{"formula": "TiN(111) with a full O overlayer on the next-layer N sites, a third of it H-terminated, carrying O-WCl4* from WCl5 + O-H* → O-WCl4* + HCl", "case": "reaction WCl4* + H2 → WHCl3* + HCl, in-plane cell area 0.93 nm²", "xc": "r2SCAN+rVV10", "remark": "the precursor's own reaction is doubtful", "length of the new W-H bond in the product [Å]": 1.67}